| Formula | Theory | Remark | Energy of mixing from BaBiO3 and BaSbO3 in the P-1 structure [meV/atom] |
|---|---|---|---|
| monoclinic Ba2BiSbO6 | OFR2 | doubtful: it includes the strain energy of another functional's geometry | -119.9 |